Calculated properties

| compound | symmetry | system | theory | result |
|---|---|---|---|---|
| orthorhombic NiSi2Ti | #59 | neutral titanium antisite on the nickel site (Ti_Ni), relative to the pure elements, supercell of 32 atoms | PET-OMat-S (machine-learned potential) | defect formation enthalpy ΔH_f 0.62 eV |
| rhombohedral LiMn3O8Zn2 | #160 | - | PBEsol | density ρ 5.166 g cm⁻³; mean distance to the closest neighbouring atom 1.921 Å; cell parameter a 5.721 Å; unit-cell edge length c 14.65 Å; average distance between Zn and its 4 nearest neighbours 2.009 Å |